| Crystal | Space group | Case | Theory | Remark | Result | measured |
|---|---|---|---|---|---|---|
| Ga₅As₃Te₃ | Pmm2 | - | HSE06 | - | calculated E_gap 0.40 eV | - |
| ZrSnO4 | P2/c | - | HSE06 | - | magnetization M 0.00 Bohr magnetons per atom | - |
| skutterudite Ge₃Ir₂S₃ | - | - | r2SCAN | - | cell volume per atom 18.1 Å³ per atom | - |
| Hf2TiC2 | C2/m | - | r2SCAN | - | magnetization M 0.00 Bohr magnetons per atom | - |
| chalcopyrite BeSiAs₂ | - | temperature: 900 | r2SCAN+rVV10 | - | maximum directional lattice thermal conductivity at 900 K from the Boltzmann transport equation with r2SCAN 30.27 W/m·K; κ_L (avg., isotopically pure, 900 K, r2SCAN-BTE) 29.79 W/m·K; four-phonon scattering fraction for heat-carrying modes at 900 K from the Boltzmann transport equation with r2SCAN 27.8 %; phonon mean-free-path at a normalised accumulated thermal conductivity of 0.5 at 900 K (Peierls–Boltzmann equation, r²SCAN) 150.0 nm; lattice thermal conductivity along the a axis at 900 K from the Boltzmann transport equation with r2SCAN 29.48 W/m·K; b-axis κ_l at T = 900 K obtained by solving the BTE with the r²SCAN functional 29.48 W/m·K | - |
| Cd₅Te₄S | R3m | - | HSE06 | - | BTE-calculated κ_latt in the direction of easiest heat flow at 300 K (DFT-HSE06) 4.03 W/m·K; κ_L enhancement of the isotopically pure crystal over natural abundance at 300 K in HSE06 1.01 % | - |
| ZnIn₂Se₄ | P-3m1 | - | HSE06+D3 | - | calculated E_gap 0.90 eV | ZnIn2Se4 (defect chalcopyrite, I-4): band gap 1.82 eV (298 K) |
| MgSeO₄ | Cmcm | - | r2SCAN+rVV10 | - | cell volume per atom 11.9 Å³ per atom | - |
| YMoC₂(102) slab | Pnma | - | PBEsol | - | E_vac − E_F 3.43 eV | - |
| TbGa₃(0001) slab | P6₃/mmc | - | r2SCAN | - | E_vac − E_F 3.87 eV | - |
| Mg₂Ga₂SeS₄(0001) slab | P-3m1 | - | r2SCAN+rVV10 | - | surface energy per unit area 0.13 J m⁻² | - |
| Mn₄RhS₈ | R3m | temperature: 300 | Boltzmann equation in r2SCAN | without scattering by electrons or spins; metallic, and in good metals electrons carry most of the heat; the lattice part leaves out scattering by electrons, so may be too high | avg. lattice thermal conductivity (LTC) at 300 K with the r2SCAN meta-GGA 4.82 W/m·K; lowest principal lattice thermal conductivity at 300 K from the phonon Boltzmann equation with r2SCAN force constants 4.46 W/m·K; highest-to-lowest directional ratio of lattice thermal conductivity κ_l at 300 K obtained by solving the BTE with r2SCAN force constants 1.24 | - |
| HfTiAl | P6₃/mmc | gap: HSE06, wavelength: 365, period: 100, width: 30, height: 150 | PBEsol, with independent particles | - | n_film(365 nm) 2.65; Im(ñ) of the film at 365 nm 2.99 | - |
| PbPr2O2 | I4/mmm | - | r2SCAN | - | shear modulus G 31 GPa; Young's modulus of elasticity 78 GPa | - |
| kesterite Ag₂ZnSiS₄ | - | - | TASK | - | calculated smallest vertical gap minus fundamental gap at the TASK level 0.16 eV | - |
| Ba₂NiO₄ | I4/mmm | - | r2SCAN | the magnetic order is undecided | largest atom-resolved magnetic moment 0.70 Bohr magnetons; μ_0M_s 0.09 T; abs((N_↑ − N_↓)/(N_↑ + N_↓)) at E_F 65 %; lowest energy among non-FM spin configurations, referenced to FM 0.0 meV per magnetic atom | - |